Calculated properties

When a Ga atom (bonded to 4 O; 3.12 Å from the defect) at an O vacancy (charge +2; the missing O was bonded to 1 In and 3 Ga; nearest metals Ga at 2.1 Å, Ga at 2.2 Å, Ga at 2.3 Å, In at 2.5 Å and Ga at 3.1 Å) in amorphous phase of In-Ga-Zn-O with 1:4:1 cation stoichiometry is calculated with r²SCAN (remark: such values missed their lab check; a learned potential made the glass; includes a lasting rearrangement of the glass), the gallium-71 quadrupolar coupling C_Q is 5.4 MHz and the quadrupolar asymmetry parameter η_Q is 0.72. We ran rev-vdW-DF2 on the AbbA BccB → AbbA CaaC sliding transition in GaSe-type In₂SeTe bilayers with Se faces at the interface (Te-In-In-Se below, Se-In-In-Te above) (atomic planes listed from the bottom, A/B/C for anions and a/b/c for cations) (remark: not checked against measurements; sensitive to the choice of valence shells) and found that its interlayer binding energy is 15.94 meV/Å², its energy barrier for interlayer sliding is 25.93 meV per unit cell, its sliding barrier per area ΔE/A is 1.711 meV/Å² and its τ_max for interlayer sliding is 355 MPa. We ran rev-vdW-DF2 on Al(Me-amd)(C2H5) adsorbed on Al/Cu-terminated θ-CuAl2(101) (Me-amd: N,N'-dimethylacetamidinate) and found that its Bader net charge Q_ads is 0.37 e, its change in work function due to adsorption of one adsorbate per 1.41 nm² is -1.07 eV and its harmonic ν_max of the adsorbate is 3047 1/cm. We ran LAK on r²SCAN geometries on an In atom (bonded to 6 O; to 5 O without the defect; 3.77 Å from the defect) at an O vacancy with one H 4.2 Å away (charge -1; as H on metal; the missing O was bonded to 2 In, 1 Ga and 1 Zn; the metals nearest to the vacant site are In at 1.6 Å, In at 2.0 Å, Zn at 2.2 Å, Ga at 3.3 Å and Ga at 3.4 Å) in InGaZnO₄ in the amorphous state (remark: such values missed their lab check, which had only other elements; a learned potential made the glass; metals trap two of the electrons, and in HSE06 such forms are almost never as stable as charge +1) and found that its ¹¹⁵In quadrupolar coupling constant C_Q is 272 MHz. When IrF₆_ads on iridium (100) is calculated with detailed balance with unit sticking on r²SCAN+rVV10//rev-vdW-DF2 (remark: the same calculation in rev-vdW-DF2 missed its lab check on binding energies), the log10 k_des(200 °C) in s⁻¹ is -13.8, the log10 k_des(300 °C) in s⁻¹ is -8.6 and the log10 k_des(400 °C) in s⁻¹ is -5.0. When F⁻ attack on a VO(OH)₂-OVO(OH)₂ cluster representing V₂O₅ with V–O bond rupture in aqueous medium (3 extra explicit H2O, [etchant] = 1 M, incoming ligand coordinates to the metal first) is calculated with r²SCAN-D4/SMD//B3LYP-D4 (remark: this method missed its lab check; the vibrations don't confirm a saddle; includes the metal's uptake of water; the metal may hold too few waters; forms with a further bridge, which can be much lower, were left out), the ΔG‡(TS2) with respect to the separated reactants for V–O bond scission at 25 °C is 18.5 kJ mol⁻¹. When Sn on W's site in WN [Pm-3m] is calculated with RPBE on r²SCAN geometries (remark: not checked against measurements), the solution energy of Sn relative to bulk Sn and bulk W is 4.15 eV. We ran GGA-PBEsol on vacancy-compensated Tm-doped Pca2₁ HfO₂, Tm on 6.25% of cation sites and vacancies on 1.56% of O sites (fully relaxed, single Hf₃₀Tm₂O₆₃ SQS) and found that its ⟨ε^S⟩, static relative permittivity is 22.2, its clamped static relative permittivity along a (long axis) is 19.7, its static dielectric constant along b at fixed strain is 24.0 and its static dielectric constant along the polar c axis at fixed strain is 22.8.